CuScSe₂ [P3m1] by DFT-r2SCAN -> conduction-band effective mass 0.76 m_e